Computed values

rhombohedral Ba4HfSnRu2O12 (space group R-3m) was studied in GGA-PBEsol, where its V/N equals 14.2 A^3/atom.
Within HSE06, Nb3MoCo3 (space group P6mm) is found to have a V/N of 13.9 A^3/atom.
Within PET-MAD-S 1.6 (machine-learned potential), rhombohedral Nb3W (space group R-3m) is found to have a V/N of 17.5 A^3/atom.
La4PtPd3 (space group Pmm2) was studied in HSE06, where its V/N equals 25.7 A^3/atom.
orthorhombic Ba2Ag (space group Pnma) was studied in PET-MAD-S 1.6 (machine-learned potential), where its V/N equals 46.7 A^3/atom.
Within PET-MAD-S 1.6 (machine-learned potential), Ba2PbCaSe3S (space group P1) is found to have a V/N of 31.1 A^3/atom.
tetragonal Ni3AgAl4 (space group P4/mmm) was studied in GGA-PBEsol, where its V/N equals 12.8 A^3/atom.
Within r²SCAN, Sr2P (space group R-3m) is found to have a V/N of 42.9 A^3/atom.
Within SevenNet-0 (machine-learned potential), rhombohedral SmTlS2 (space group R-3m) is found to have a V/N of 27.9 A^3/atom.
monoclinic Cd2ZnNAs (space group P21/m) was studied in GGA-PBEsol, where its V/N equals 17.7 A^3/atom.
rhombohedral BeZn3TeS3 (space group R3m) was studied in SCAN+rVV10, where its V/N equals 19.9 A^3/atom.
Pd3Al (space group P4/mbm) was studied in TM, where its V/N equals 14.4 A^3/atom.
orthorhombic Cd2ZnSSe2 (space group Cmc21) was studied in HSE06, where its V/N equals 25.7 A^3/atom.
Within BEEF-vdW, rhombohedral Zn3Ga5 (space group R-3m) is found to have a V/N of 18.3 A^3/atom.
tetragonal LaNiRuAl2 (space group P4/nmm) was studied in GGA-PBEsol, where its V/N equals 17.9 A^3/atom.
Within PET-OMat-S (machine-learned potential), La2Ni2Ga (space group C2/c) is found to have a V/N of 20.8 A^3/atom.
Within PET-MAD-S 1.6 (machine-learned potential), monoclinic Pt2CuAgBi4 (space group P2/m) is found to have a V/N of 23.4 A^3/atom.
tetragonal Y2HfN3 (space group I4/mmm) was studied in GGA-PBEsol, where its V/N equals 13.2 A^3/atom.
Within r2SCAN+D3(BJ), monoclinic ordered GaSe0.5S0.5 (space group Cm) is found to have a V/N of 23.0 A^3/atom.
tetragonal SrGa2S4 (space group I422) was studied in HSE12, where its V/N equals 23.8 A^3/atom.
Within PET-OMat-S (machine-learned potential), rhombohedral Au2Cu3InSn6 (space group R-3) is found to have a V/N of 22.4 A^3/atom.
Within GGA-PBEsol, monoclinic CsCaMnCl6 (space group C2) is found to have a V/N of 32.3 A^3/atom.
Within PET-OMat-S (machine-learned potential), tetragonal K2TlVSe4 (space group I-42m) is found to have a V/N of 32.0 A^3/atom.
Within SevenNet-l3i5 (machine-learned potential), tetragonal YCo4Sn2Ge4 (space group I-42m) is found to have a V/N of 16.7 A^3/atom.